NaCaBiF6 (space group P3) was studied in r2SCAN meta-GGA, where its volume equals 12.8 Å3/atom.
Within r2SCAN meta-GGA, CaCo4As2 (space group P42/mnm) is found to have a mean net atomic charge of Ca from Bader analysis of 1.35 e, a mean net atomic charge of Co from Bader analysis of 0.11 e and a mean net atomic charge of As from Bader analysis of -0.90 e.
BaRh2Ga (space group R-3m) was studied in r2SCAN meta-GGA, where its wavelength of the dip in reflectivity equals 570 nm and its R at the reflectance dip equals 42 %.
YSc2AlN (space group P4/mmm) was studied in r2SCAN meta-GGA, where its daylight transmission at 10 nm thickness equals 20 %, its hyperbolic spectral bandwidth Δ(ħω) equals 0.00 eV and its avg. Im ε_inter for λ from 800 to 2500 nm equals 6.5.